DFT results

La2O3 (0001) facet (hexagonal phase, hydroxylated with OH, rearranged) with Cl in place of OH at an areal density of 2.5 nm⁻², cell area 1.20 nm²; r²SCAN+rVV10 (remark: a rebuilt layer, which a real surface needn't reach); E_LUMO − E_vac for the upper half of the slab: -1.47 eV